Computed values

At the PET-OMAD-S (machine-learned potential) level, trigonal HfN₃Sc₂ in P3̄m1 shows a formation energy of -2.12 eV per atom.

According to PET-OMat-S (machine-learned potential), monoclinic AsB₃InP₃ in Cm (ε_biax = +1% in the (001) plane) has a cell volume per atom of 15.7 Å3/atom.

At the r2SCAN level, Ag2MgGeSe3Te in Cm shows a calculated minimum direct energy gap of 0.401 eV.

According to r2SCAN, tetragonal C₅TaZr₄ in I4/m has a formation energy of -1.03 eV per atom.

According to MACE-MPA-0 (machine-learned potential), monoclinic Cl₃NaSn in Cm has a formation energy of -1.44 eV per atom.

According to LDA, monoclinic CuInSSe in C2 (P1-type order, 50% pairs of dissimilar atoms) (remark: doubtful: it includes the strain energy of another functional's geometry) has a formation energy of -0.43 eV per atom.

According to MACE-MPA-0 (machine-learned potential), Sc4RhCo2Hg in R-3m (+1.2% biaxial strain in the (0001) plane) has an elastic strain energy of 2.242 meV atom⁻¹ and a mean in-plane stress (negative in compression) of 1.719 GPa.

At the HSE06+D3(BJ) level, NbSn2S6 in R-3 shows a calculated band-gap energy of 0.00 eV.

At the PBEsol+DMFT level, Ti3NiS6 in R-3 shows a largest persistent d-electron local moment in the paramagnet of 0.315 μB, an instantaneous d-shell moment (maximum over sites) of 1.503 μB and a QP mass enhancement of 1.452.

At the TM level, hexagonal CuO₂V in P6₃/mmc (same cell size and shape as ScCuO₂) shows a largest atomic spin magnetic moment of 1.831 μB.

At the PBEsol+D3(BJ) level, nitronium nitrate (N₂O₅) in P6₃/mmc shows an electron effective mass of 7.28 m₀.

At the HSE06 level, orthorhombic AsB₈P₆Sb in Amm2 (-1.2% [001] uniaxial strain) shows a maximum first-shell bond length around antimony of 2.177 Å and a mean lateral strain ε_lat of 0.234 %.

According to LDA, triclinic H₁₆O₄P₂Sn₆ in P1̄ has a calculated minimum direct energy gap of 2.042 eV.

According to WC, rhombohedral AsHSr in R3m has an E_onset (α = 10 μm⁻¹) of 1.769 eV, a reflectivity R(λ = 589 nm) of 32.63 %, a real part of the complex refractive index at 589 nm of 3.436, an Im(ñ) at 589 nm of 0.851, a real part of the complex refractive index at 193 nm of 1.629 and an Im(ñ) at 193 nm of 1.889.

According to HSE06, tetragonal P₃Rh₄Sr in P4/mmm has a DOS near EF (about ±0.2 eV) of 0.236 states/eV per atom.

At the r2SCAN level, rhombohedral ordered NaTa₀.₅Nb₀.₅O₃ in R3 shows a calculated density of 5.807 g/cm³, a nearest-neighbor distance averaged over all atoms of 2.005 Å, an a-axis length of 5.485 Å, a lattice parameter c of 13.69 Å and a Na-site bond length averaged over the 6 nearest neighbours of 2.473 Å.

At the PET-MAD-S 1.6 (machine-learned potential) level, cubic AuCs₂F₆Rh in Fm3̄m shows a cell volume per atom of 17.6 Å3/atom.

At the LDA level, cubic Ba₃O₆W in Fm3̄m (10 GPa) shows a calculated minimum direct energy gap of 2.564 eV.

According to r2SCAN+D3(BJ), monoclinic ordered Mo₀.₇₅W₀.₂₅Se₂ in Pm has an E − E(R3m ordering) of 0.540 meV atom⁻¹.

At the PBEsol level, W2Si in P-31m (-1% biaxial strain in the (0001) plane) shows a DOS near EF (about ±0.2 eV) of 0.425 states/eV per atom, an elastic strain energy of 1.195 meV atom⁻¹ and a mean in-plane stress (negative in compression) of -0.973 GPa.

According to PET-OMat-S (machine-learned potential), Al2Zr2TeSe in P4mm (remark: without LO-TO splitting) has a highest Γ-point phonon frequency of 337 cm⁻¹.

According to r2SCAN, rhombohedral ClCsF₆ in R3̄m has a calculated band-gap energy of 3.40 eV.

At the HSE06 level, HfZr3N4 in C2/m (+1.5% uniaxial strain along [100]) shows a DOS near EF (about ±0.2 eV) of 0.244 states/eV per atom.

At the rMS-RPBEl level, CuPt-ordered InAs₀.₅Sb₀.₅ in R3m (2 GPa) shows a cell volume per atom of 31.1 Å3/atom.

At the PBEsol+D3(BJ) level, zinc-blende BeS in F-43m (-1% biaxial strain in the (001) plane) shows a calculated minimum direct energy gap of 5.493 eV.

At the PET-OMat-S (machine-learned potential) level, PdAu6Sn in I4/mmm shows a K0 of 125 GPa.

At the HSE06 level, hexagonal Ga₂P₂Sr in P6₃/mmc shows a calculated minimum direct energy gap of 1.159 eV.

At the PBEsol level, monoclinic S₅Sn₆ in C2/m shows a calculated density of 5.599 g/cm³, a nearest-neighbor distance averaged over all atoms of 2.698 Å, an a-axis length of 6.875 Å, a cell length b of 12.39 Å, a lattice parameter c of 6.567 Å and a β angle of the conventional unit cell of 112.3 °.

According to PET-OMat-S (machine-learned potential), orthorhombic Au₅Fe in Cmmm (remark: not the ground state) has a lowest Γ-point phonon frequency excluding acoustic modes (imaginary reported as negative) of 57.69 cm⁻¹.

According to r2SCAN, tetragonal ClPrS in P4/nmm (strained +3.6% in shear between [110] and [001]) (remark: doubtful) has an elastic strain energy of 2.918 meV atom⁻¹.

According to PET-OMat-S (machine-learned potential), tetragonal CrIn₂Ni₁₂V in I4/mmm has an elastic constant C44 of 99.27 GPa, a ν (Hill average) of 0.299, an isotropic aggregate VP of 5.638 km s⁻¹, a transverse elastic wave velocity in the polycrystal of 3.020 km s⁻¹ and a ΘD (elastic) of 438.7 K.

According to SCAN+rVV10, WTi2Al3 in Amm2 has a calculated band-gap energy of 0.00 eV.